Calculated properties

non-crystalline Se0.64Ge0.19As0.17 was studied in r2SCAN with HSE06's shift (remark: a learned potential made the glass), where its refractive index at 1550 nm equals 2.521.

non-crystalline Zn0.74Si0.26O1.26 was studied in r2SCAN (remark: a learned potential made the glass), where its static dielectric constant equals 9.47.

amorphous Al55Sr21Si15La9 oxide was studied in HSE06 (remark: a learned potential made the glass), where its calculated gap with tail states equals 5.21 eV.

Within r2SCAN with HSE06's shift, non-crystalline Te0.58Se0.22Ge0.2 (remark: a learned potential made the glass; this method failed a lab check: Tauc gap, between like materials) is found to have a calculated Tauc gap of 0.741 eV.

non-crystalline hafnium zirconium silicon oxynitride (Zr/(Hf+Zr+Si) = 0.35, Si/(Hf+Zr+Si) = 0.17, N/(N+O) = 0.47) was studied in r2SCAN (remark: a learned potential made the glass), where its static dielectric constant equals 24.1.

Within r2SCAN with HSE06's shift, non-crystalline Se0.58Te0.31Si0.06Ge0.05 (remark: a learned potential made the glass) is found to have a refractive index at 1550 nm of 3.224.

Within r2SCAN+rVV10, non-crystalline Sn0.63Ge0.27Zn0.1O1.9 (remark: a learned potential made the glass) is found to have a density of 5.979 g/cm³, a Young's modulus of 106 GPa, a mean coordination of the cations of 5.37, a mean bond length of 2.002 Å and a formation energy of -1.70 eV/atom.

Within r2SCAN, amorphous Hf39Si33Zr28 oxide (remark: a learned potential made the glass) is found to have a static dielectric constant of 13.4.

Within r2SCAN, non-crystalline Nb0.35Al0.33Zr0.19Si0.13O2.01 (remark: a learned potential made the glass) is found to have a static dielectric constant of 13.6.

Within r2SCAN with HSE06's shift, non-crystalline Te0.79Se0.11Sb0.1 (remark: a learned potential made the glass) is found to have a refractive index at 1550 nm of 4.959.

Within r2SCAN with HSE06's shift, non-crystalline silicon aluminum oxynitride (Al/(Si+Al) = 0.34, N/(N+O) = 0.64) (remark: a learned potential made the glass) is found to have a calculated Tauc gap of 5.03 eV and a refractive index at 633 nm of 1.887.

non-crystalline Ga0.78In0.1Sn0.07Zn0.05O1.51 was studied in r2SCAN+rVV10 (remark: a learned potential made the glass), where its density equals 5.586 g/cm³, its Young's modulus equals 120 GPa, its mean coordination of the cations equals 4.80, its mean bond length equals 1.941 Å and its formation energy equals -1.95 eV/atom.